Simulation summary

Within r2SCAN+D3(BJ), monoclinic HfS$_{6}$SnZr (Cm, #8) is found to have a softest optical mode frequency at q = 0 (negative if unstable) of 50.58 cm^-1.
SrZrN2 (R-3m) (+2.4% biaxial strain in the (0001) plane) was studied in MACE-MPA-0 (machine-learned potential), where its volume equals 15.3 A^3/atom.
Within r2SCAN, PdPt2Sb2 (R-3m) (-1% uniaxial strain along [1-100]) is found to have a N(E) within ~0.2 eV of E$_{F}$ of 0.355 states/eV per atom, an E(ε) − E(0) of 0.404 meV atom⁻¹ and a σ (uniaxial, tension positive) of -0.669 GPa.
tetragonal PrRhSi (P4/nmm, #129) was studied in r2SCAN (remark: 4f moments left out), where its magnetic moment equals 0.09 Bohr magnetons per atom.
TaVIr6Al4 (I4/mmm) (+2.4% uniaxial strain along [001]) was studied in PBEsol, where its strain averaged over the two transverse directions equals -0.730 %.
Within PBEsol, HfW2N3 (R32) (remark: without LO-TO splitting) is found to have a highest phonon wavenumber at q = 0 (without LO–TO splitting) of 623 cm^-1.
rhombohedral GaInN$_{4}$Y$_{2}$ (R3m, #160) was studied in LDA, where its calculated bandgap energy equals 0.81 eV.
Within r2SCAN+rVV10, TiHfTaSe6 (P3m1) is found to have a volume of 23.1 A^3/atom.
Within PET-MAD-S 1.6 (machine-learned potential), orthorhombic BaGeSnZn$_{2}$ (Imm2, #44) (remark: doubtful: the cell is unstable against strain in DFT) is found to have a bulk modulus B of 48 GPa.
Within r2SCAN, HgAsAlSeTe3 (P1) (remark: without LO-TO splitting) is found to have a highest phonon wavenumber at q = 0 (without LO–TO splitting) of 393 cm^-1.
Within r2SCAN, tetragonal Au$_{2}$MgScY (I-4m2, #119) is found to have a volume of 22.3 A^3/atom.
trigonal Au$_{3}$RbS$_{2}$ (P-3m1, #164) was studied in PET-MAD-S 1.6+D3(BJ) (machine-learned potential) (remark: without LO-TO splitting), where its highest phonon wavenumber at q = 0 (without LO–TO splitting) equals 341 cm^-1.